Simulation summary

Crystal	Symmetry	Case	observed	Functional	Remark	Result
GeMnO3	R3c	-	GeMnO3 (orthorhombic, Pbca): ordered moment = 4.37 μB (for Mn, 1.1 K, Mn I site)	DFT (r2SCAN)	-	max. atomic moment 4.10 Bohr magnetons; saturation magnetisation μ_0M_s 0.00 T; energy advantage of parallel spin alignment over the best alternative arrangement -20 meV per magnetic atom
Mn3Ti2Zr3	P6mm	-	-	DFT (r2SCAN)	-	ρ 6.22 g/cm³; decomposition energy ΔEd (compound minus competing phases) 33 meV per atom; energy of cohesion 4.58 eV per atom; total density of states (TDOS) at EF 0.85 per eV per atom
LiAlB4C4	C2/m	-	-	DFT (r2SCAN)	-	heat of formation -0.17 eV per atom
V3Fe5Zn2	Cmmm	-	-	DFT (r2SCAN)	-	ρ 7.39 g/cm³; decomposition energy ΔEd (compound minus competing phases) 77 meV per atom; energy of cohesion 4.07 eV per atom; total density of states (TDOS) at EF 0.63 per eV per atom
Li3NNa	Fd-3m	-	-	DFT (r2SCAN)	-	magnetization M 0.00 μB per atom
Al4(P2S6)3	C2	-	-	diffusion Monte Carlo on cohesion (with LDA's fixed nodes, against r²SCAN+rVV10)	-	DMC correction to E_coh -0.17 eV per atom
Al2O5Ru	Pnnm	-	-	DFT (r2SCAN)	the magnetic order is undecided	magnetization M 0.12 μB per atom
Cl7CoFeHo	C2	-	-	r²SCAN+U+rVV10	4f moments left out; the magnetic order is undecided	max. atomic moment 3.60 Bohr magnetons; saturation magnetisation μ_0M_s 0.00 T; energy advantage of parallel spin alignment over the best alternative arrangement 0.0 meV per magnetic atom
AuBiCs2(001) surface	Cmcm	-	-	DFT (r2SCAN)	-	ionization energy 1.49 eV
La3Th9Sb13Te3	R3	-	-	hybrid DFT (HSE06)	-	theoretical VBM–CBM gap 0.32 eV
HfZr4C4	C2	no spin	-	DFT (r2SCAN)	-	atomic volume 14.4 Å^3/atom
GeLaP2	P21	-	-	r²SCAN+rVV10	-	magnetization M 0.00 μB per atom
CaFeMnN4Nb(101) surface	P-421m	-	-	DFT (r2SCAN)	-	WF 2.96 eV
Rb3TlAt4	R-3m	(11-20) surface	-	r²SCAN+rVV10	-	surface formation energy 0.22 J/m²
I2O5W2	C2/m	-	-	r²SCANh	-	theoretical minimum direct band gap 1.24 eV; theoretical SOC-corrected band gap 0.82 eV; ρ 6.36 g/cm³; decomposition energy ΔEd (compound minus competing phases) 18 meV per atom
Li2SnTe3	Cmc21	-	-	r²SCAN+rVV10	-	magnetization M 0.00 μB per atom